Simulation summary

monoclinic Ir2La2Pd (C2/m)
functional: SevenNet-0 (machine-learned potential)
largest normal-mode wavenumber at the simulation cell's Brillouin-zone center: 155.3 cm⁻¹

SbInSe2Te (Cm), on the lattice of SbGaSe2Te
functional: HSE12
computed bandgap energy: 0.55 eV